Computed values

crystal	system	theory	remark	stable charge with the Fermi level at the VBM of 4H-SiC [e]	stable charge with the Fermi level at the CBM of 4H-SiC [e]
O on C's site near the interface of SiO2 on the polar faces of 4H-SiC	0.1 Å into the amorphous SiO2 from interface 2, the C face, (000-1), of 4H-SiC against SiO2, at a site bonded to 4 Si	r2SCAN	one site in one model; shallow levels aren't counted	2	0.00
Si-site vacancy in the interface region of Al2O3 on a 4H-SiC(0001) substrate	Al2O3 on Si-face 4H-SiC(0001), interface 1, 5.9 Å deep in the 4H-SiC, site with 4 C neighbours	HSE06	one site in one model; shallow levels aren't counted; the defect moves or rebonds away from this site	2	-3